Simulation summary

K2Ag2GeSe4 [Fddd]; HSE06; calculated minimum direct energy gap 2.136 eV
Cs2AuCdO [P21/m], (010) facet, film thickness 9.7 Å; HSEsol; calculated minimum direct energy gap 0.841 eV